crystal	case	method	remark	IP − IP_bare (each from the bulk valence band edge and averaged over both faces) [eV]
a free-standing (001) film of 6 cation layers cut from antipolar orthorhombic (Pbca) Hf0.5Zr0.5O2	indexed on a 10.0 × 5.2 × 5.1 Å cell, Hf and Zr in alternate planes, with 2 HF taken up on each face per 53 Å² cell	one-shot HSE06 on r2SCAN+rVV10 orbitals and geometries	not checked against measurements; the bare film is only metastable; sensitive to the arrangement of H	-0.02
Pbcn ZrO2 (010) slab in vacuum (6 cation layers)	indexing cell 5.0 Å × 5.6 Å × 5.2 Å, H2O uptake of 2 per 26 Å² per side	HSE06 on r2SCAN+rVV10 geometries	not checked against measurements; the Pbcn crystal isn't quite a minimum; the bare film is only metastable; it may have no barrier to the lower form; sensitive to the arrangement of H; only metastable	1.22
a free-standing (100) film of 4 cation layers cut from polar orthorhombic (Pca21) HfO2	polar axis c, with 2 H2O taken up on each face per 25 Å² cell	HSE06 on r2SCAN+rVV10 geometries	not checked against measurements; sensitive to the arrangement of H	-1.72